Relaxed structures from a DFT study of an O vacancy near the interface of HfSiO4 on Si(001)

They can include metastable forms and reference structures, such as a clean host or a free molecule. Learned potentials proposed many of the starting structures, and made any amorphous part.

A periodic cell (H4Hf19O87Si123), relaxed in r2SCAN:
233
Lattice="10.8885 0 0 0 10.8885 0 -1.2979 0.0441 32.6726" pbc="T T T"
O 9.253 1.441 0.133
O 1.212 3.943 0.059
O 3.598 6.82 0.058
Si 4.83 5.775 0.424
Si 5.632 10.251 0.438
Si 0.253 5.225 0.455
Si 8.106 2.508 0.629
Si 7.442 8.661 0.616
Si 10.355 0.359 0.687
Si 2.288 2.889 0.739
Si 2.555 7.926 0.719
Si 9.331 4.19 1.728
Si 6.486 1.246 1.761
Si 6.458 6.882 1.78
Si 3.846 9.538 1.843
Si 3.852 4.157 1.895
Si 9.197 9.581 1.878
Si 1.049 1.424 2.04
Si 1.109 6.731 2.056
Si 5.202 2.699 3.146
Si 7.896 5.505 3.082
Si 2.477 0.01 3.224
Si 10.569 8.187 3.217
Si 7.864 0.038 3.275
Si 10.589 2.86 3.284
Si 5.134 8.162 3.27
Si 2.516 5.439 3.379
Si 6.572 4.104 4.493
Si 3.816 1.401 4.572
Si 9.233 1.441 4.596
Si 9.199 6.836 4.56
Si 1.09 9.541 4.565
Si 6.508 9.547 4.614
Si 1.088 4.118 4.681
Si 3.832 6.843 4.689
Si 10.624 0.053 5.913
Si 7.89 2.79 5.949
Si 5.228 5.448 5.938
Si 5.158 0.043 5.955
Si 2.454 2.729 5.979
Si 10.587 5.511 5.955
Si 2.436 8.216 5.981
Si 7.873 8.189 5.962
Si 1.083 1.379 7.334
Si 6.53 1.415 7.296
Si 3.832 4.116 7.297
Si 9.25 4.138 7.329
Si 6.539 6.821 7.344
Si 1.063 6.86 7.317
Si 3.8 9.581 7.338
Si 9.26 9.576 7.278
Si 7.897 0.044 8.64
Si 2.454 5.492 8.637
Si 2.444 0.041 8.712
Si -0.273 2.768 8.682
Si 5.185 2.771 8.663
Si 7.904 5.483 8.716
Si -0.28 8.232 8.664
Si 5.164 8.202 8.689
Si 3.837 1.425 10.027
Si 9.229 1.402 10.028
Si 1.117 4.141 10.021
Si 3.78 6.843 10.043
Si 9.264 6.88 10.042
Si 6.553 9.577 10.03
Si 6.522 4.117 10.061
Si 1.075 9.558 10.056
Si -0.296 0.044 11.378
Si 5.194 0.064 11.382
Si 7.861 2.733 11.421
Si 2.511 2.809 11.38
Si -0.239 5.524 11.369
Si 5.153 5.495 11.4
Si 2.431 8.2 11.431
Si 7.901 8.222 11.417
Si 1.131 1.414 12.639
Si 9.26 4.154 12.661
Si 3.841 9.59 12.725
Si 6.493 1.386 12.845
Si 3.846 4.148 12.826
Si 1.078 6.845 12.827
Si 6.502 6.862 12.754
Si 9.248 9.597 12.792
Si -0.204 2.804 13.923
Si 2.469 0.081 14.027
Si 7.865 5.448 14.038
Si 5.178 8.267 14.137
Si 2.487 5.513 14.191
Si -0.307 8.228 14.169
Si 7.858 10.895 14.199
Si 5.161 2.771 14.252
Si 9.331 1.487 15.263
Si 1.077 4.094 15.416
Si 9.085 6.888 15.428
Si 1.168 9.611 15.421
Si 3.688 1.413 15.553
Si 6.615 4.119 15.567
Si 3.861 6.902 15.553
Si 6.528 9.522 15.67
Si -0.128 0.251 16.604
Si -0.475 5.39 16.558
Si 8.405 3.041 16.747
Si 5.629 5.906 16.721
Si 2.748 8.557 16.841
Si 2.018 2.503 16.896
Si 7.314 7.585 16.909
Si 4.925 10.795 16.854
O 9.383 4.288 17.21
O 0.859 1.369 17.363
O 3.899 9.625 17.522
H 9.976 10.4 17.623
O 0.292 6.292 17.665
O 5.482 0.743 18.137
O 8.317 2.137 18.073
H 5.254 5.54 18.11
O 2.075 8.261 18.305
O 2.385 3.036 18.371
O 7.583 7.593 18.544
Hf 0.578 7.219 19.339
O 2.761 0.46 19.599
Si 5.761 0.964 19.705
O 9.804 8.62 19.835
O -0.321 0.441 19.874
Hf 8.967 1.88 19.927
Hf 1.587 2.009 19.93
Hf 3.169 9.472 19.901
O 9.777 5.963 20.035
O 7.321 0.79 20.075
O -0.138 3.276 20.144
O 5.186 2.385 20.218
O 4.333 4.979 20.244
O 1.913 6.17 20.245
O 4.112 7.692 20.189
Hf 8.197 7.334 20.396
O 1.212 9.093 20.412
O 8.334 3.727 20.456
O 5.253 10.475 20.523
Si -0.236 9.841 20.554
Si 9.745 4.449 20.719
Si 3.475 6.293 20.715
Si 4.277 3.522 20.956
O 2.757 3.053 21.089
Si 6.52 10.01 21.624
O 6.992 6.281 21.654
O 1.329 0.933 21.992
O 9.269 1.593 22.066
O 3.132 9.7 22.103
O -0.668 9.881 22.11
O 9.977 4.777 22.299
O 3.481 6.404 22.325
O 9.202 7.389 22.413
O 4.887 3.805 22.484
O 6.889 0.435 22.568
O 5.65 9.065 22.704
Si 2.62 0.236 22.757
O 3.814 1.262 22.969
Si 7.96 1.565 23.071
Si 9.604 6.036 23.249
O 7.292 3.018 23.299
Hf 6.487 4.939 23.301
Hf 7.268 7.863 23.334
Hf 3.957 8.029 23.31
Hf -0.209 0.361 23.35
O 5.633 6.813 23.917
O 8.175 5.847 24.049
O 1.958 7.927 24.019
Hf 4.534 2.622 24.186
O 1.827 10.827 24.161
O 8.832 0.919 24.325
O -0.076 6.166 24.282
O 7.74 9.077 24.738
Si 1.265 6.764 24.93
O 5.725 1.295 24.978
O -0.28 9.966 24.986
O 5.624 4.313 25.148
O 2.383 5.612 25.198
O 3.904 9.051 25.168
O 2.985 3.068 25.334
Hf 1.708 9.381 25.764
Hf 8.82 10.278 25.814
Si 2.5 4.345 26.205
O 0.951 7.62 26.264
Si 5.891 1.059 26.546
Si 4.498 9.202 26.673
O 7.41 0.629 26.94
O 9.801 1.135 26.948
O 1.046 4.239 26.94
O 5.003 10.694 26.974
O 5.646 8.135 27.076
Hf 5.69 4.373 27.201
O 5.584 2.445 27.286
O 1.163 10.571 27.254
O 3.573 4.588 27.427
O 8.958 9.137 27.423
O 3.145 9.069 27.539
O 7.607 4.675 27.724
Si 0.175 0.743 27.827
O 1.113 1.98 28.383
O 5.171 6.11 28.642
Si 5.784 7.617 28.633
Hf 8.375 1.065 28.691
Hf 0.58 4.062 28.787
O 9.548 3.177 28.884
Si 8.452 8.858 28.923
O 3.534 0.81 29.032
Si 8.63 4.573 28.977
O 7.367 7.642 29.015
O -0.938 5.583 29.051
O -0.621 0.289 29.199
O 5.234 3.774 29.533
O 7.814 10.234 29.482
Si 2.307 1.661 29.551
O 1.606 5.683 29.639
O 4.889 8.533 29.597
Hf 3.665 5.019 29.693
Hf 3.333 9.751 29.67
O 7.15 2.049 29.795
O -1.1 8.487 29.831
O 2.401 3.273 29.873
O 1.602 8.739 29.93
O 7.704 4.534 30.318
Si 6.53 3.384 30.428
Hf 0.174 6.998 30.396
O 1.581 0.629 30.584
Hf 0.182 10.078 30.743
O 3.97 5.375 31.577
O 3.852 10.257 31.558
O -0.959 6.091 31.718
H 6.572 8.306 31.919
O 6.102 3.192 31.965
O -1.038 10.795 32.047
O 0.392 8.414 32.061
H 1.688 2.227 32.316

A periodic cell (H4Hf19O87Si123, charge +1, net moment 1 μB), relaxed in r2SCAN:
233
Lattice="10.8885 0 0 0 10.8885 0 -1.2979 0.0441 32.6726" pbc="T T T"
O 9.247 1.422 0.124
O 1.199 3.952 0.075
O 3.586 6.824 0.086
Si 4.82 5.78 0.445
Si 0.232 5.225 0.477
Si 8.111 2.498 0.628
Si 5.658 10.282 0.58
Si 10.362 0.354 0.692
Si 2.538 7.933 0.72
Si 7.43 8.656 0.674
Si 2.269 2.888 0.754
Si 9.317 4.177 1.748
Si 6.508 1.269 1.829
Si 6.44 6.868 1.817
Si 3.842 4.15 1.907
Si 3.82 9.531 1.881
Si 9.203 9.58 1.9
Si 1.034 1.423 2.062
Si 1.095 6.737 2.067
Si 7.877 5.483 3.109
Si 5.181 2.699 3.183
Si 10.554 8.174 3.244
Si 7.872 0.025 3.317
Si 10.569 2.846 3.311
Si 5.109 8.144 3.302
Si 2.45 10.889 3.255
Si 2.498 5.429 3.389
Si 6.554 4.089 4.53
Si 3.797 1.383 4.598
Si 9.226 1.425 4.638
Si 9.182 6.813 4.583
Si 1.071 9.523 4.597
Si 6.492 9.529 4.637
Si 1.072 4.104 4.698
Si 3.809 6.82 4.718
Si 5.135 0.017 5.979
Si 10.606 0.026 5.95
Si 2.43 2.707 6
Si 7.866 2.763 5.983
Si 5.203 5.425 5.969
Si 10.565 5.483 5.98
Si 2.412 8.188 6.011
Si 7.85 8.16 5.983
Si 6.503 1.382 7.325
Si 3.807 4.085 7.323
Si 1.039 6.826 7.345
Si 9.235 9.543 7.303
Si 1.066 1.351 7.363
Si 9.229 4.108 7.359
Si 6.518 6.793 7.371
Si 3.78 9.55 7.365
Si -0.3 2.727 8.711
Si 5.154 2.734 8.691
Si 2.425 5.45 8.665
Si 7.876 5.447 8.743
Si -0.312 8.19 8.689
Si 5.138 8.166 8.716
Si 2.419 10.893 8.739
Si 7.864 10.889 8.664
Si 9.195 1.354 10.048
Si 3.809 1.385 10.057
Si 1.089 4.096 10.052
Si 6.493 4.079 10.086
Si 3.755 6.798 10.065
Si 9.238 6.836 10.072
Si 1.044 9.512 10.075
Si 6.527 9.531 10.063
Si 5.165 0.019 11.408
Si 7.829 2.687 11.439
Si 2.474 2.755 11.415
Si 5.122 5.45 11.431
Si -0.273 5.471 11.399
Si 2.394 8.144 11.445
Si -0.344 10.87 11.396
Si 7.871 8.167 11.454
Si 1.072 1.349 12.652
Si 9.223 4.099 12.69
Si 3.802 9.533 12.729
Si 6.478 6.801 12.795
Si 9.219 9.531 12.835
Si 6.47 1.34 12.865
Si 3.812 4.1 12.854
Si 1.048 6.789 12.852
Si -0.254 2.733 13.949
Si 2.398 10.884 14.02
Si 7.834 5.372 14.089
Si 5.138 8.223 14.148
Si 2.444 5.454 14.226
Si -0.341 8.143 14.214
Si 7.832 10.85 14.225
Si 5.134 2.72 14.268
Si 9.304 1.422 15.32
Si 1.026 4.017 15.438
Si 3.618 1.347 15.495
Si 9.066 6.794 15.489
Si 1.138 9.526 15.466
Si 6.584 4.035 15.625
Si 3.846 6.839 15.566
Si 6.49 9.481 15.676
Si -0.141 0.181 16.642
Si -0.52 5.26 16.634
Si 5.61 5.854 16.742
Si 8.341 2.915 16.841
Si 4.857 10.767 16.799
Si 1.995 2.43 16.894
Si 7.277 7.557 16.895
Si 2.744 8.474 16.869
O 9.351 4.146 17.316
O 0.877 1.273 17.419
O 3.848 9.612 17.587
O 0.347 6.142 17.704
H 9.954 10.333 17.657
O 5.305 0.87 18.044
O 8.183 1.944 18.137
H 5.228 5.537 18.142
O 2.396 2.967 18.376
O 2.162 8.115 18.381
O 7.529 7.624 18.518
Hf 0.576 7.111 19.355
Si 4.689 1.107 19.506
O 3.097 0.632 19.585
O -0.274 0.395 19.844
O 9.904 8.51 19.77
Hf 8.883 1.605 19.948
O 9.821 5.762 19.947
Hf 3.156 9.412 19.88
Hf 1.521 2.077 19.97
O 5.04 2.545 20.112
O -0.181 3.137 20.062
O 4.276 5.112 20.316
Hf 8.249 7.121 20.286
O 8.293 3.504 20.419
O 1.263 9.185 20.399
O 5.237 10.764 20.437
O 7.816 10.832 20.382
O 1.879 6.252 20.492
O 4.082 7.8 20.53
Si -0.259 9.788 20.526
Si 9.678 4.276 20.667
Si 4.231 3.651 21.012
Si 3.426 6.336 20.961
O 2.695 3.166 21.098
Si 6.576 10.623 21.405
O 7.115 6.105 21.556
O 1.372 0.942 21.896
O 3.274 9.858 22.037
O 9.346 1.666 22.085
O -0.695 9.883 22.082
O 9.975 4.6 22.231
O 9.456 7.265 22.198
O 6.23 9.224 22.166
O 6.79 0.951 22.469
O 4.975 3.849 22.479
O 3.581 6.391 22.549
Si 2.658 0.327 22.745
O 3.779 1.419 22.987
Si 8.038 1.813 23.102
Si 9.803 5.955 23.109
Hf 7.627 7.958 23.119
Hf 4.261 8.219 23.116
Hf -0.23 0.416 23.297
Hf 6.596 5.079 23.311
O 7.516 3.287 23.398
O 5.913 7.043 23.687
O 0.307 6.116 23.884
O 8.39 5.955 23.975
O 2.33 8.057 24.101
O 1.817 10.861 24.097
Hf 4.538 2.764 24.228
O 8.832 1.052 24.318
O 7.913 9.239 24.511
O 4.667 9.286 24.723
Si 1.453 6.826 24.773
O 5.75 1.44 24.976
O -0.337 10.138 24.959
O 5.613 4.468 25.151
O 2.502 5.711 25.286
O 2.969 3.143 25.362
Hf 1.553 9.428 25.691
Hf 8.76 10.401 25.803
O 0.728 7.659 25.956
Si 2.499 4.417 26.247
Si 4.641 9.277 26.333
Si 5.848 1.152 26.552
O 3.156 8.953 26.831
O 1.025 4.318 26.938
O 4.958 10.763 26.92
O 7.377 0.735 26.951
O 9.816 1.162 26.958
O 5.723 8.232 26.971
Hf 5.673 4.472 27.217
O 5.519 2.541 27.276
O 1.156 10.529 27.325
O 8.908 9.216 27.383
O 3.55 4.616 27.49
O 7.589 4.725 27.749
Si 0.19 0.757 27.84
O 1.132 2.019 28.354
Si 5.759 7.74 28.53
O 5.132 6.232 28.596
Hf 8.381 1.136 28.699
Hf 0.568 4.112 28.783
O 9.538 3.215 28.889
Si 8.444 8.925 28.899
Si 8.613 4.608 28.998
O 7.326 7.741 29
O 3.585 0.925 29.05
O -0.96 5.62 29.066
O -0.611 0.363 29.227
O 4.824 8.695 29.424
Si 2.316 1.743 29.535
O 5.234 3.885 29.547
O 7.839 10.302 29.491
O 1.576 5.747 29.648
Hf 3.652 5.109 29.695
O 7.113 2.109 29.762
O -1.082 8.53 29.78
O 2.372 3.349 29.874
O 1.695 8.864 29.941
Hf 3.388 9.946 29.856
O 7.705 4.565 30.348
Si 6.512 3.432 30.439
Hf 0.121 7.007 30.422
O 1.635 0.668 30.564
Hf 0.205 10.11 30.721
O 3.963 5.415 31.588
O -0.996 6.095 31.734
O 3.926 10.362 31.672
H 6.504 8.338 31.949
O 6.091 3.187 31.971
O 0.398 8.412 32.033
O -0.993 10.798 32.068
H 1.656 2.222 32.325

A periodic cell (H4Hf19O87Si123, charge +2), relaxed in r2SCAN:
233
Lattice="10.8885 0 0 0 10.8885 0 -1.2979 0.0441 32.6726" pbc="T T T"
O 1.2 3.952 0.035
O 3.579 6.818 0.044
O 9.232 1.441 0.095
Si 4.813 5.779 0.437
Si 5.628 10.253 0.446
Si 0.235 5.225 0.453
Si 8.087 2.504 0.61
Si 7.427 8.652 0.614
Si 10.34 0.366 0.666
Si 2.266 2.89 0.726
Si 2.544 7.928 0.713
Si 9.312 4.183 1.72
Si 6.477 1.244 1.762
Si 6.444 6.878 1.788
Si 3.834 9.536 1.84
Si 3.835 4.148 1.891
Si 9.189 9.579 1.863
Si 1.03 1.423 2.031
Si 1.095 6.732 2.05
Si 5.185 2.691 3.147
Si 7.88 5.493 3.085
Si 2.457 0.005 3.22
Si 10.553 8.182 3.215
Si 7.856 0.029 3.272
Si 10.57 2.851 3.283
Si 5.117 8.157 3.275
Si 2.5 5.432 3.375
Si 6.559 4.09 4.499
Si 3.801 1.388 4.573
Si 9.221 1.427 4.601
Si 9.188 6.823 4.562
Si 1.078 9.529 4.568
Si 6.498 9.537 4.617
Si 1.074 4.106 4.68
Si 3.818 6.83 4.693
Si 10.612 0.036 5.921
Si 5.214 5.433 5.945
Si 5.144 0.028 5.96
Si 2.44 2.714 5.982
Si 7.875 2.772 5.956
Si 10.573 5.494 5.961
Si 2.422 8.199 5.988
Si 7.861 8.172 5.966
Si 1.075 1.359 7.343
Si 6.517 1.395 7.306
Si 3.821 4.095 7.305
Si 9.24 4.117 7.338
Si 1.053 6.837 7.328
Si 3.79 9.56 7.348
Si 9.249 9.555 7.287
Si 6.53 6.802 7.352
Si 2.434 0.018 8.724
Si 7.883 0.019 8.65
Si -0.285 2.742 8.694
Si 5.173 2.749 8.677
Si 2.442 5.464 8.65
Si 7.894 5.46 8.727
Si -0.292 8.206 8.676
Si 5.154 8.178 8.701
Si 3.829 1.398 10.043
Si 9.218 1.371 10.04
Si 1.107 4.109 10.04
Si 6.546 9.548 10.047
Si 6.516 4.092 10.078
Si 3.772 6.812 10.054
Si 9.258 6.851 10.058
Si 1.065 9.528 10.071
Si 5.187 0.035 11.401
Si 7.857 2.704 11.438
Si 2.498 2.769 11.404
Si -0.248 5.492 11.39
Si 5.143 5.467 11.42
Si 2.422 8.164 11.444
Si 7.896 8.191 11.438
Si -0.315 10.894 11.395
Si 1.11 1.367 12.66
Si 9.258 4.119 12.689
Si 3.832 9.551 12.737
Si 3.836 4.112 12.845
Si 6.5 6.83 12.775
Si 9.244 9.556 12.828
Si 6.495 1.352 12.863
Si 1.073 6.809 12.851
Si -0.207 2.764 13.955
Si 2.436 10.9 14.042
Si 7.854 5.409 14.064
Si 2.48 5.475 14.219
Si -0.312 8.177 14.211
Si 5.18 8.247 14.156
Si 7.86 10.866 14.232
Si 5.158 2.734 14.264
Si 9.336 1.452 15.309
Si 3.669 1.353 15.528
Si 1.083 4.045 15.458
Si 9.082 6.829 15.47
Si 1.163 9.548 15.494
Si 6.601 4.079 15.593
Si 3.884 6.858 15.564
Si 6.53 9.491 15.71
Si -0.496 5.305 16.595
Si -0.116 0.22 16.654
Si 8.365 2.987 16.78
Si 5.637 5.87 16.758
Si 2.052 2.444 16.914
Si 7.316 7.555 16.936
Si 2.781 8.475 16.881
Si 4.901 10.768 16.853
O 9.381 4.2 17.289
O 0.9 1.315 17.443
O 3.881 9.604 17.647
O 0.297 6.213 17.709
H 9.978 10.398 17.69
O 5.351 0.822 18.137
O 8.208 2.062 18.105
H 5.246 5.531 18.153
O 2.472 2.92 18.421
O 2.232 8.079 18.414
O 7.576 7.591 18.587
Hf 0.539 7.183 19.33
Si 4.786 1.005 19.623
O 3.191 0.559 19.738
O -0.143 0.503 19.846
O 9.885 8.617 19.825
Hf 9.025 1.813 19.858
Hf 3.192 9.345 19.888
Hf 1.538 2.059 19.975
O 9.751 5.934 20.029
O 7.975 0.146 20.094
O -0.098 3.296 20.129
O 5.093 2.457 20.231
O 8.348 3.631 20.419
O 4.239 5.054 20.351
O 1.776 6.173 20.421
Hf 8.205 7.319 20.413
O 1.287 9.218 20.375
Si -0.21 9.892 20.521
O 5.409 10.619 20.497
Si 9.708 4.422 20.718
O 3.949 7.717 20.772
Si 4.221 3.581 21.039
Si 3.284 6.2 20.99
O 2.694 3.117 21.149
Si 6.924 10.554 21.181
O 7.11 6.145 21.611
O 7.209 8.972 21.564
O 1.421 0.912 21.934
O 9.411 1.703 22.053
O 3.29 9.789 22.146
O -0.669 9.947 22.062
O 9.916 4.754 22.302
O 6.989 0.686 22.439
O 9.306 7.398 22.409
O 4.927 3.824 22.515
O 3.283 6.161 22.595
Si 2.695 0.31 22.797
O 3.837 1.382 23.015
Si 8.099 1.751 23.051
Hf 3.756 7.998 23.206
Hf -0.168 0.411 23.333
O 7.478 3.224 23.265
Hf 6.537 4.985 23.256
Si 9.622 6.028 23.253
Hf 7.456 7.956 23.381
O 5.637 7.205 23.584
O 1.858 7.941 23.979
O 8.172 6.002 24.081
O 1.842 10.878 24.154
O 8.898 1.056 24.305
Hf 4.52 2.752 24.281
O -0.074 6.09 24.303
O 7.626 9.34 24.657
O 5.854 1.451 24.876
O -0.315 10.026 24.93
Si 1.214 6.785 24.96
O 3.915 9.037 25.01
O 5.61 4.491 25.097
O 2.377 5.707 25.277
O 2.922 3.145 25.359
Hf 1.699 9.424 25.772
Hf 8.822 10.414 25.821
O 0.865 7.693 26.24
Si 2.454 4.413 26.256
Si 5.897 1.14 26.453
Si 4.503 9.233 26.529
O 4.997 10.744 26.735
O 7.39 0.741 26.942
O 9.79 1.178 26.941
O 0.996 4.306 26.966
O 5.637 8.168 26.976
O 5.446 2.519 27.138
Hf 5.661 4.451 27.235
O 1.118 10.606 27.222
O 3.136 9.133 27.38
O 8.932 9.2 27.359
O 3.541 4.641 27.454
O 7.584 4.673 27.727
Si 0.163 0.79 27.831
O 1.118 2.02 28.358
O 5.154 6.174 28.602
Si 5.776 7.678 28.552
Hf 8.362 1.114 28.715
Hf 0.557 4.088 28.821
O 9.525 3.184 28.906
O 7.362 7.684 28.923
Si 8.455 8.895 28.878
O 3.555 0.852 28.968
Si 8.61 4.585 28.988
O -0.963 5.593 29.049
O -0.624 0.333 29.196
O 7.811 10.261 29.448
Si 2.329 1.697 29.513
O 5.23 3.837 29.477
O 4.891 8.627 29.483
O 7.082 2.083 29.748
Hf 3.637 5.069 29.709
O 1.583 5.709 29.652
Hf 3.337 9.821 29.687
O -1.097 8.517 29.777
O 2.407 3.303 29.861
O 1.621 8.782 29.896
O 7.679 4.552 30.321
Si 6.492 3.415 30.419
Hf 0.149 7.022 30.412
O 1.619 0.635 30.527
Hf 0.193 10.101 30.729
O 3.862 10.275 31.548
O 3.967 5.388 31.579
O -0.981 6.104 31.712
O 6.062 3.191 31.945
H 6.54 8.295 31.91
O 0.393 8.428 32.035
O -1.036 10.817 32.021
H 1.659 2.226 32.297

A periodic cell (H4Hf19O87Si123), relaxed in r2SCAN:
233
Lattice="10.8885 0 0 0 10.8885 0 -1.2979 0.0441 32.6726" pbc="T T T"
O 9.25 1.435 0.134
O 1.206 3.941 0.061
O 3.595 6.818 0.064
Si 0.254 5.23 0.448
Si 4.83 5.776 0.427
Si 5.63 10.25 0.437
Si 8.107 2.506 0.624
Si 7.436 8.656 0.618
Si 10.355 0.353 0.68
Si 2.283 2.889 0.742
Si 2.554 7.929 0.718
Si 9.329 4.189 1.726
Si 6.483 1.245 1.758
Si 6.453 6.879 1.787
Si 3.844 9.536 1.846
Si 3.847 4.156 1.897
Si 9.193 9.577 1.876
Si 1.043 1.419 2.04
Si 1.105 6.733 2.053
Si 5.193 2.692 3.146
Si 7.889 5.495 3.084
Si 10.559 8.18 3.218
Si 2.468 10.891 3.225
Si 7.856 0.032 3.273
Si 10.58 2.852 3.284
Si 5.125 8.157 3.275
Si 2.506 5.435 3.379
Si 6.562 4.094 4.496
Si 3.806 1.392 4.573
Si 9.223 1.432 4.598
Si 9.19 6.825 4.562
Si 1.08 9.532 4.567
Si 6.499 9.54 4.616
Si 1.079 4.109 4.681
Si 3.821 6.835 4.693
Si 10.611 0.04 5.916
Si 5.215 5.436 5.941
Si 5.144 0.032 5.958
Si 2.442 2.717 5.98
Si 7.876 2.777 5.953
Si 10.574 5.497 5.959
Si 2.421 8.204 5.985
Si 7.861 8.176 5.963
Si 1.071 1.365 7.337
Si 6.514 1.401 7.301
Si 3.818 4.102 7.3
Si 9.236 4.123 7.335
Si 1.049 6.845 7.321
Si 6.526 6.808 7.347
Si 3.785 9.569 7.343
Si 9.247 9.562 7.281
Si 7.878 0.025 8.642
Si 2.437 5.474 8.641
Si 2.427 0.025 8.718
Si -0.29 2.748 8.686
Si 5.167 2.756 8.67
Si 7.887 5.466 8.722
Si -0.298 8.212 8.669
Si 5.147 8.186 8.692
Si 3.818 1.409 10.036
Si 9.209 1.38 10.03
Si 1.099 4.122 10.024
Si 3.764 6.824 10.045
Si 6.535 9.557 10.035
Si 6.503 4.102 10.069
Si 9.247 6.86 10.051
Si 1.056 9.537 10.061
Si -0.326 0.015 11.383
Si 5.178 0.045 11.387
Si 7.843 2.712 11.424
Si 2.486 2.79 11.39
Si -0.26 5.496 11.376
Si 5.132 5.479 11.412
Si 2.41 8.174 11.433
Si 7.878 8.198 11.427
Si 1.093 1.392 12.637
Si 9.238 4.128 12.673
Si 3.82 9.566 12.72
Si 3.821 4.132 12.835
Si 1.059 6.814 12.831
Si 6.483 6.84 12.772
Si 9.222 9.567 12.807
Si 6.479 1.366 12.85
Si -0.238 2.769 13.941
Si 2.432 0.051 14.007
Si 7.843 5.413 14.056
Si 5.153 8.256 14.146
Si 5.146 2.756 14.249
Si 2.459 5.486 14.214
Si -0.334 8.181 14.174
Si 7.839 10.876 14.215
Si 9.305 1.461 15.304
Si 1.044 4.053 15.434
Si 1.141 9.575 15.404
Si 3.659 1.388 15.51
Si 9.071 6.838 15.452
Si 6.594 4.085 15.592
Si 3.844 6.885 15.562
Si 6.502 9.513 15.686
Si -0.139 0.204 16.61
Si -0.514 5.317 16.601
Si 5.615 5.891 16.727
Si 8.349 2.973 16.815
Si 2.719 8.541 16.834
Si 4.884 10.804 16.84
Si 2.009 2.452 16.892
Si 7.297 7.577 16.901
O 9.352 4.211 17.268
O 0.894 1.282 17.369
O 3.834 9.651 17.538
H 9.979 10.35 17.638
O 0.296 6.208 17.689
O 5.346 0.836 18.12
O 8.202 2.041 18.119
H 5.241 5.536 18.118
O 2.04 8.232 18.294
O 2.382 2.973 18.378
O 7.575 7.614 18.523
Hf 0.542 7.192 19.332
Si 4.802 0.975 19.638
O 3.166 0.632 19.665
O -0.256 0.482 19.846
O 9.854 8.616 19.806
Hf 3.184 9.411 19.902
Hf 8.865 1.7 19.961
Hf 1.51 2.102 19.986
O 9.751 5.92 20.003
O -0.124 3.285 20.134
O 4.128 7.718 20.076
O 4.31 5.035 20.237
O 7.709 0.178 20.253
O 5.103 2.432 20.253
O 1.911 6.248 20.308
O 8.307 3.621 20.446
Hf 8.19 7.347 20.378
O 1.246 9.2 20.364
O 5.279 10.509 20.449
Si -0.239 9.87 20.526
Si 9.683 4.403 20.699
Si 3.486 6.355 20.719
Si 4.239 3.611 21.007
O 2.699 3.163 21.101
Si 6.751 10.208 21.389
O 7.007 6.291 21.634
O 1.385 0.956 21.905
O 9.33 1.682 22.108
O 3.173 9.762 22.052
O -0.648 9.935 22.084
O 9.939 4.765 22.269
O 3.588 6.558 22.301
O 9.259 7.406 22.331
O 4.894 3.897 22.496
O 6.925 0.539 22.552
O 5.732 9.178 22.573
Si 2.669 0.296 22.721
O 3.841 1.351 22.923
Si 7.989 1.643 23.095
Si 9.642 6.067 23.194
Hf 7.327 8.023 23.205
Hf -0.186 0.418 23.329
Hf 6.532 5.049 23.326
Hf 4.115 8.166 23.318
O 7.276 3.074 23.36
O 5.718 6.939 23.9
O 8.235 5.909 24.026
O 2.069 7.997 24.014
O 1.857 10.898 24.111
Hf 4.618 2.664 24.186
O 0.02 6.218 24.159
O 8.875 0.983 24.337
O 7.812 9.157 24.675
Si 1.33 6.82 24.87
O 5.702 1.266 25.004
O -0.237 10.03 24.958
O 5.645 4.39 25.162
O 2.422 5.655 25.186
O 3.98 9.194 25.158
O 3.051 3.117 25.312
Hf 1.75 9.428 25.724
Hf 8.859 10.328 25.799
Si 2.54 4.385 26.186
O 0.962 7.674 26.197
Si 5.915 1.084 26.574
Si 4.537 9.253 26.683
O 7.453 0.687 26.929
O -1.047 1.177 26.945
O 1.083 4.259 26.918
O 5.658 8.145 27.059
O 5.075 10.711 27.082
Hf 5.715 4.416 27.206
O 1.213 10.623 27.218
O 5.607 2.487 27.278
O 3.595 4.626 27.428
O 8.983 9.173 27.404
O 3.166 9.091 27.515
O 7.634 4.704 27.73
Si 0.216 0.772 27.815
O 1.14 2.011 28.39
O 5.201 6.136 28.649
Si 5.81 7.643 28.62
Hf 8.417 1.097 28.683
Hf 0.61 4.092 28.765
O 9.579 3.202 28.885
Si 8.481 8.89 28.904
Si 8.654 4.595 28.982
O -0.915 5.607 29.049
O 7.394 7.676 28.997
O 3.547 0.841 29.052
O -0.58 0.298 29.18
O 5.254 3.8 29.535
O 7.851 10.265 29.471
Si 2.32 1.693 29.57
O 1.628 5.715 29.627
O 4.915 8.564 29.581
Hf 3.687 5.045 29.691
Hf 3.357 9.774 29.657
O 7.175 2.073 29.779
O -1.075 8.506 29.816
O 2.418 3.307 29.881
O 1.625 8.772 29.922
O 7.728 4.55 30.323
Si 6.551 3.399 30.423
Hf 0.186 7.015 30.391
O 1.586 0.669 30.603
Hf 0.205 10.1 30.738
O 3.981 5.388 31.582
O 3.855 10.26 31.557
O -0.944 6.1 31.713
H 6.563 8.295 31.923
O 6.115 3.194 31.957
O -1.035 10.797 32.04
O 0.407 8.426 32.053
H 1.69 2.227 32.325
